First-principles data

Within DFT (r2SCAN), a (0001) slab of niobium chromium carbide (Nb2Cr2C3) (R-3m) is found to have a work function of 4.10 eV.